compound, space group, functional, calculated VBM–CBM gap [eV]
tetragonal VNa3Se4, "P-421c, no. 114", HSE06, 1.47